First-principles data

formula & space group & case & theory & remark & result & experimental value \\
\hline
orthorhombic S & Cmcm & external pressure of 4 GPa & r2SCAN+D3(BJ) & without LO-TO splitting & ω$_{max}$(Γ) 759 cm^-1 & S (orthorhombic (rhombic), Fddd) at ambient pressure: highest zone-centre phonon = 477 cm⁻¹ (100 K, Raman-active Ag internal mode, Raman scattering) \\
rhombohedral MoVF$_{6}$ & R-3 & +1.5% strain applied along the [11-20] axis & PBEsol & without LO-TO splitting & ω$_{max}$(Γ) 504 cm^-1 & - \\
monoclinic TlGaInSb$_{3}$ & Cc & - & LDA & - & atomic volume 32.3 Å³/atom & - \\
monoclinic La$_{2}$Ba$_{2}$O$_{2}$SeS$_{2}$ & C2/m & - & r²SCAN & - & ΔE$_{f}$ -2.82 eV atom⁻¹ & - \\
tetragonal GaPtCoTi & I-4m2 & external pressure of 2 GPa & TM & - & atomic volume 13.3 Å³/atom & - \\
cubic K$_{2}$SBr$_{6}$ & Fm-3m & - & PBEsol & - & static dielectric constant ε$_{0}$ 12.7 & - \\
rhombohedral KCl$_{3}$ & R-3m & - & PBEsol & - & calculated band gap 2.51 eV & - \\
trigonal ordered Cd$_{0.5}$Zn$_{0.5}$S & P3m1 & - & MACE-MPA-0 (machine-learned potential) & - & atomic volume 23.1 Å³/atom & - \\
monoclinic SnCa$_{2}$SeS$_{2}$ & C2 & - & PBEsol & doubtful & m$_{e}$* 0.17 m₀ & - \\
SO2 & P1 & at 1 GPa & N12-SX & - & calculated band gap 4.26 eV & - \\
monoclinic Al$_{4}$GaInP$_{2}$Sb$_{4}$ & Cm & - & HSE06 & - & mass density 4.330 g/cm³; average nearest-neighbor distance 2.487 Å; unit cell dimension a 7.342 Å; lattice constant b 12.68 Å; c-axis length 7.342 Å; β angle of the conventional unit cell 109.2 deg & - \\
MgMnNi4Au2N2 & I4/mmm & -3% biaxial strain in the (100) plane, other dimensions held & HSE06 & not the ground state & net spin moment 0.55 Bohr magnetons per atom & - \\